Simulation summary

monoclinic HfO2 [P21/c], C on O's site next to Y on Hf's site, charge 0, spin 1/2, on the O site with 3 Hf at a mean 2.08 Å, about C1 symmetry, nucleus: O with 3 Hf at 2.06 to 2.09 Å, 2.76 Å from the atom with the most spin
functional: DD-PBE0 on HSE06 geometries
¹⁷O isotropic hyperfine coupling constant: -12.7 MHz
uniaxial hyperfine constant b of the oxygen-17 nucleus (A∥ = a + 2b): -4.60 MHz
oxygen-17 quadrupole coupling constant (QCC): -0.92 MHz
net unpaired spin inside the atomic Voronoi polyhedron: 0.030 electrons

baddeleyite (ZrO2), O-site N paired with Zr-site Ti (NO–TiZr), charge +2, spin 1/2, on the O site with 3 Zr at a mean 2.09 Å, about C1 symmetry, nucleus: O with 3 Zr at 2.05 to 2.14 Å, 2.83 Å from the atom with the most spin
functional: r2SCAN on HSE06 geometries
remark: in a test radical the isotropic part was over 25% off the all-electron value
¹⁷O isotropic hyperfine coupling constant: -6.04 MHz
uniaxial hyperfine constant b of the oxygen-17 nucleus (A∥ = a + 2b): -3.09 MHz

sapphire (Al2O3), Al-site Na (NaAl), charge -1, spin 1/2, about C1 symmetry, nucleus: O with 4 Al at 1.87 to 2.04 Å, 2.18 Å from the atom with the most spin
functional: DD-PBE0 on HSE06 geometries
¹⁷O isotropic hyperfine coupling constant: -57.5 MHz
uniaxial hyperfine constant b of the oxygen-17 nucleus (A∥ = a + 2b): -45.0 MHz
oxygen-17 quadrupole coupling constant (QCC): -4.71 MHz
net unpaired spin inside the atomic Voronoi polyhedron: 0.263 electrons

ordered Hf0.5Zr0.5O2 [Pc], O-site C paired with Hf-site Y (CO–YHf), polar orthorhombic phase, Hf and Zr in alternate (001) planes, charge 0, spin 1/2, on the O site with 2 Hf and 2 Zr at a mean 2.19 Å, about C1 symmetry, nucleus: O with 2 Zr at 2.10 to 2.17 Å, 1 Hf at 2.18 Å and 1 Y at 2.23 Å, 2.89 Å from the atom with the most spin
functional: DD-PBE0 on HSE06 geometries
remark: this charge is never the stable one
¹⁷O isotropic hyperfine coupling constant: -5.87 MHz
uniaxial hyperfine constant b of the oxygen-17 nucleus (A∥ = a + 2b): -2.19 MHz
oxygen-17 quadrupole coupling constant (QCC): -1.46 MHz
net unpaired spin inside the atomic Voronoi polyhedron: 0.015 electrons